Calculated properties

Crystal; Space group; Method; Electron effective mass in the lightest direction [m₀]; Maximum directional electron effective mass [m₀]; Electron effective mass for density of states calculations [m₀]; CB to CB+1 separation ΔE at the CBM k-point [eV]; Smallest vertical gap to the next band up among states near the conduction band edge [eV]; Smallest principal effective mass of holes [m₀]
Mg3ZnO4; I4/mmm; DFT-r2SCAN; 0.33; 0.36; 0.34; 4.75; 4.62; 0.57